Al2S2Se (space group Imm2, no. 44)
functional: HLE16
harmonic mean of the directional hole effective masses: 1.160 m0

LiH2I (space group P21/m, no. 11)
functional: r2SCAN+D3(BJ)
remark: doubtful
harmonic mean of the directional hole effective masses: 0.750 m0

BeHgC4N4S4 (space group I-4, no. 82)
functional: vdW-DF3-opt1
harmonic mean of the directional hole effective masses: 2.160 m0

Ga4InP4Sb (space group R3m, no. 160)
functional: r²SCAN
remark: doubtful: the gap is so narrow that the bands may be inverted
harmonic mean of the directional hole effective masses: 0.181 m0

Mg3STe2 (space group Imm2, no. 44)
functional: LDA
harmonic mean of the directional hole effective masses: 0.668 m0

TlSeO3F (space group P21/m, no. 11)
functional: PBEsol
harmonic mean of the directional hole effective masses: 1.456 m0
highest zone-center phonon frequency of the computed cell: 793.2 cm^-1

Cu2TlNaTe2 (space group P-3m1, no. 164)
functional: PBEsol
harmonic mean of the directional hole effective masses: 0.410 m0
shear modulus (VRH average): 18.02 GPa
E_Hill: 46.77 GPa
elastic modulus C11: 100.4 GPa
elastic modulus C12: 54.08 GPa

Ga4Ca2Se5S3 (space group P1, no. 1)
functional: r²SCAN
remark: doubtful
harmonic mean of the directional hole effective masses: 0.659 m0

In2CuLiTe4 (space group I-42m, no. 121)
functional: PBEsol
harmonic mean of the directional hole effective masses: 0.164 m0
shear modulus (VRH average): 15.29 GPa
E_Hill: 40.36 GPa
elastic modulus C11: 51.09 GPa
elastic modulus C12: 30.96 GPa

AgBSnO4 (space group I-4, no. 82)
functional: r²SCAN
remark: doubtful
harmonic mean of the directional hole effective masses: 2.894 m0

InScN2 (space group P2/m, no. 10)
functional: LDA
harmonic mean of the directional hole effective masses: 0.573 m0
shear modulus (VRH average): 120.7 GPa
E_Hill: 304.2 GPa
ν_VRH: 0.260
isotropic aggregate VP: 7.411 km s⁻¹

Zn3Cd2MgO6 (space group P3m1, no. 156)
functional: MN15-L
harmonic mean of the directional hole effective masses: 0.526 m0

Bi2BaO4 (space group R-3m, no. 166)
functional: r2SCAN+D3(BJ)
harmonic mean of the directional hole effective masses: 1.268 m0

Zn4Cd3Se7 (space group R3, no. 146)
functional: r2SCAN+rVV10
harmonic mean of the directional hole effective masses: 0.257 m0

NbSrSbO6 (space group Cm, no. 8)
functional: r²SCAN
remark: doubtful
harmonic mean of the directional hole effective masses: 3.976 m0

B5N4P (space group I-4, no. 82)
functional: TASK
harmonic mean of the directional hole effective masses: 0.514 m0

CsKRb2Na4Te4 (space group I4mm)
functional: PBEsol
remark: doubtful
harmonic mean of the directional hole effective masses: 0.988 m0

MgHg3ZnTe5 (space group R3m)
functional: SOGGA11
harmonic mean of the directional hole effective masses: 0.187 m0

In4C2SSe (space group I-4)
functional: r²SCAN
harmonic mean of the directional hole effective masses: 0.178 m0
shear modulus (VRH average): 38.44 GPa
E_Hill: 99.94 GPa
elastic modulus C11: 119.0 GPa
elastic modulus C12: 65.21 GPa

InCa2O3Cl (space group P4/nmm, no. 129)
functional: r²SCAN
harmonic mean of the directional hole effective masses: 0.853 m0

PbRbSbCl6 (space group P312, no. 149)
functional: mBJ
harmonic mean of the directional hole effective masses: 5.385 m0

W2InScO8 (space group P-3m1, no. 164)
functional: r²SCAN
remark: doubtful
harmonic mean of the directional hole effective masses: 3.977 m0

SrCaMgPBi (space group Cmc21, no. 36)
functional: HSE06
harmonic mean of the directional hole effective masses: 0.326 m0
shear modulus (VRH average): 25.26 GPa
E_Hill: 62.42 GPa
highest zone-center phonon frequency of the computed cell: 296.7 cm^-1
ν_VRH: 0.235
isotropic aggregate VP: 4.058 km s⁻¹

MgHfF6 (space group R-3)
functional: PBEsol
remark: doubtful
harmonic mean of the directional hole effective masses: 3.445 m0

GaAlRbCsS4 (space group C2, no. 5)
functional: PBEsol
harmonic mean of the directional hole effective masses: 1.808 m0
shear modulus (VRH average): 8.06 GPa
E_Hill: 20.76 GPa
highest zone-center phonon frequency of the computed cell: 468.5 cm^-1
enthalpy of mixing ΔH_mix from the C2 end members CsRbAl2S4 and CsRbGa2S4: 0.990 meV atom⁻¹
ν_VRH: 0.288

BiTl2OF5 (space group I4mm, no. 107)
functional: r²SCAN
remark: doubtful
harmonic mean of the directional hole effective masses: 1.313 m0

CsClF (space group I4/mmm, no. 139)
functional: SG4
remark: doubtful
harmonic mean of the directional hole effective masses: 4.934 m0

Cd3SSeTe (space group Cm, no. 8)
functional: PBEsol
harmonic mean of the directional hole effective masses: 0.148 m0
shear modulus (VRH average): 15.55 GPa
E_Hill: 42.31 GPa
ν_VRH: 0.361
isotropic aggregate VP: 3.586 km s⁻¹

AuGeAs (space group R3m)
functional: MS2
harmonic mean of the directional hole effective masses: 0.227 m0

MgAg2SiSe2S2 (space group Pc)
functional: AM05
remark: doubtful
harmonic mean of the directional hole effective masses: 0.980 m0

PbCa3Te2Br4 (space group Pm, no. 6)
functional: r2SCAN+rVV10
harmonic mean of the directional hole effective masses: 0.779 m0
highest zone-center phonon frequency of the computed cell: 219.1 cm^-1
enthalpy of mixing ΔH_mix from the R-3m end members Pb2TeBr2 and Ca2TeBr2: 0.147 meV atom⁻¹

B4P2AsSb (space group P3m1, no. 156)
functional: mBEEF
harmonic mean of the directional hole effective masses: 0.332 m0